compound; method; result
CH3CH2OH + F → CH3CH2O + HF reaction with all species adsorbed on Pt(111); rev-vdW-DF2; "stretched O-H bond length in the TS geometry (bond breaking) 1.40 Å; H···F distance in the TS geometry (bond making) 1.02 Å; rigid-slab imaginary frequency at the first-order saddle point, given as a positive number 32 1/cm; total net Bader charge of the adsorbed species in the TS geometry -0.42 e; ZPE(TS) − ZPE(reactant state) -0.06 eV"
decomposition of surface-bound COOH to surface-bound CO2 and H on Si-terminated ZrSi2(021) (c < a < b); rev-vdW-DF2; "stretched O-H bond length in the TS geometry (bond breaking) 1.21 Å; rigid-slab imaginary frequency at the first-order saddle point, given as a positive number 1151 1/cm; total net Bader charge of the adsorbed species in the TS geometry -1.28 e; ZPE(TS) − ZPE(reactant state) -0.20 eV"